First-principles data

AlGeLa (I41md, No. 109)
functional: optB86b-vdW
density of states N(E) averaged over approximately EF ± 0.4 eV: 0.329 states/eV per atom

Cu3Sn2Pb (R32)
functional: GGA-PBEsol
density of states N(E) averaged over approximately EF ± 0.4 eV: 0.354 states/eV per atom

C6Hf4MoNb (C2/m, No. 12)
functional: GGA-PBEsol
density of states N(E) averaged over approximately EF ± 0.4 eV: 0.267 states/eV per atom
polycrystalline shear modulus in the Voigt-Reuss-Hill approximation: 207.9 GPa
E_Hill: 499.5 GPa
highest Γ-point phonon frequency of the simulation cell: 695.9 cm⁻¹
VRH Poisson's ratio: 0.202
aggregate compressional wave velocity VP: 6.916 km/s

CTi2 (Fd-3m, No. 227)
functional: HSE
density of states N(E) averaged over approximately EF ± 0.4 eV: 0.332 states/eV per atom